DFT results

Within GGA-PBEsol, a neutral Te vacancy (next to 2 Cd and 2 Hg) in CdHg3Te4 (P-4m2) (32-atom cell, from the pure elements) is found to have a ΔEf of 2.18 eV. N substituting for Te in Nb3Te (Pm-3n) (1 in 8) was studied in HSE, where its ΔE_sub equals 3.33 eV. Within BEEF-vdW, Nb7Mo5 (Cmmm) is found to have a DOS within ~0.4 eV of EF of 0.857 states/eV per atom. Within SCAN+rVV10, the (100) surface plane of NaIO3 (sodium iodate) (Pnma, No. 62) (6.4 Å film) (remark: doubtful: it includes the strain energy of another functional's geometry) is found to have a γ_surf of 0.46 J/m². Within r²SCAN, the (110) surface plane of Rh3Ru (P4/mmm, No. 123) (3.8 Å film) is found to have a DOS within ~0.2 eV of EF of 1.932 states/eV per atom. Within r²SCAN, an Os-on-Fe substitution in AlCCrFe2 (P4/mmm, No. 123) (1 in 12) is found to have a cell length a of 3.804 Å, a unit cell dimension c of 3.935 Å, a mean dopant–neighbour distance over the 2 closest atoms of 2.005 Å and a ΔV_atom/V_atom of 1.810 %. The (100) surface plane of AsNb3P2 (Fdd2, No. 43) (4.8 Å film) was studied in r²SCAN (remark: doubtful: it includes the strain energy of another functional's geometry), where its γ_surf equals 1.88 J/m². AgGeSc (P-6m2, No. 187) was studied in PET-OMAD-S (machine-learned potential), where its heat of formation equals -0.54 eV per atom. Within r2SCAN+SOC, Co5LaP3 (Cmcm, No. 63) is found to have a DOS within ~0.4 eV of EF of 0.660 states/eV per atom. The (0001) surface of Rb2KAs (P63/mmc) (10.7 Å film) was studied in rMS-RPBEl, where its electron affinity (EA) equals 1.34 eV. Within BLYP, Ag4Se5Sn2 (R-3m, No. 166) (remark: doubtful: it includes the strain energy of another functional's geometry) is found to have a heat of formation of -0.13 eV per atom. Within DFT-LDA, the (110) surface plane of IrRhSnZn (F-43m, No. 216) (4.4 Å film) (remark: doubtful) is found to have a DOS within ~0.2 eV of EF of 0.720 states/eV per atom.